SOGGA gives BaSrPd2Ga2 (space group P-3m1) a near-Fermi-level density of states (DOS, window half-width ≈ 0.4 eV) of 0.721 states/eV per atom.
DFT-r2SCAN gives the (100) surface of Au2CuIn (space group I4/mmm) (6.3 Å film) a mean distance to the closest neighbouring atom of 2.760 Å, a distance between the top and bottom atomic planes of the slab of 4.921 Å and a shortest interatomic distance of 2.668 Å.
DFT-HSE06 gives a (110) film of Ta2AuAl (about 8 Å thick, with Sn for the outermost Al) a near-Fermi-level density of states (DOS, window half-width ≈ 0.2 eV) of 0.415 states/eV per atom.
vdW-DF2 gives a (001)-oriented surface of Tl2TiCl2Br4 (space group C2/m, No. 12) (d_slab = 11.7 Å) an electron affinity of 5.3 eV.
PBEsol+SOC predicts that a vanadium dopant on an antimony site (3-fold site) in stibnite (antimony(III) sulfide) (12.5% V-doped) has a total spin magnetic moment of the cell of 1.998 μ_B, a max. atomic spin moment ms of 1.899 μ_B and a largest single-atom μ_orb (magnitude) of 0.072 μ_B.
DFT-r2SCAN gives a thin film exposing the (10-10) face of Mn2Fe3Al4 (~14 Å thick, indexed on the ordered crystal's axes) a near-Fermi-level density of states (DOS, window half-width ≈ 0.2 eV) of 0.642 states/eV per atom, a spin polarization near EF of -31.29 % and a max. atomic spin moment ms of 3.725 μ_B.
rVV10 predicts that the Se_Al^× defect in InAlSe3 (space group Cmc21, No. 36) (simulation box of 30 atoms) has a total spin magnetic moment of the cell of 1 μ_B and a max. atomic spin moment ms of 0.289 μ_B.
DFT-HSE06 gives the Zn_Cd^× defect in CdZn2Se3 (space group I-4m2, No. 119) (relative to the pure elements, supercell of 30 atoms) an E_form of -0.2 eV.
DFT-PBEsol predicts that a (0001)-oriented surface of VSn2 (space group P6422, No. 181) (d_slab = 9.7 Å) (remark: doubtful) has a net magnetic moment μ of 0.2 μB per atom.
optB88-vdW predicts that a (11-20)-oriented surface of MgScIr2Ga2 (space group P-3m1, No. 164) (d_slab = 4.3 Å) (remark: doubtful: it includes the strain energy of another functional's geometry) has an E_surf of 1.6 J/m2.
PBEsol+DMFT predicts that AlB2-type vanadium diboride has a largest persistent d-electron local moment in the paramagnet of 0.132 μ_B and a highest instantaneous on-site magnetic moment of the d electrons of 1.763 μ_B.
DFT-PBEsol gives the (100) surface of MgCd4Se5 (space group I-4) (4.8 Å film) a valence band maximum below the vacuum level of 5.9 eV.
DFT-r2SCAN predicts that Co2NiPt3Cu8 (space group C2, No. 5) (remark: doubtful: it includes the strain energy of another functional's geometry) has a ΔE_mix vs. Immm CoPt2Cu4 and Immm CoNi2Cu4 of 3.436 meV/atom.
DFT-r2SCAN predicts that the Ga_Sn defect in cadmium metastannate (space group Pnma, No. 62) (substitution level 1/8) has an energy of substitution of 1.9 eV.
DFT-PBEsol gives Hg6SSe5 (space group Cm, No. 8) a cell parameter a of 22.36 Å, a unit cell dimension b of 4.308 Å and a unit-cell parameter c of 7.456 Å.
PET-OMat-S (machine-learned potential) predicts that In5Sn3 (space group P4/mmm, No. 123) (remark: doubtful: it relaxed to a cell whose proportions differ from the given one's by over 8%) has an E_f of 0.0 eV atom⁻¹.